DFT results

HISS + transition-state theory with a kT/h prefactor gives a Si dangling bond (backed by three Si, a centre of the Pb family) near the interface of SiO2 on Si0.75Ge0.25(110) strained to Si (0.7 Å into the Si0.75Ge0.25 from interface 2, total charge 0, reaction: Si-H + H2O → Si-OH + H2) (remark: one path at one site in one model; the bonds that change differ from those named; the reactants have a lower arrangement; not checked against measurements) a log10 of the zero-point-energy-corrected forward reaction frequency in Hz (s⁻¹) at 125 °C of -4.2 and a log10 of the zero-point-energy-corrected forward reaction frequency in Hz (s⁻¹) at 400 °C of 3.0.